Simulation summary

orthorhombic ZrTi2N3 [Immm, #71]; GGA-PBEsol; volume per atom 10.2 Å3/atom
tetragonal RuIn3 [P42/mnm, #136], -3% uniaxial strain along [001]; GGA-PBEsol; volume per atom 21.8 Å3/atom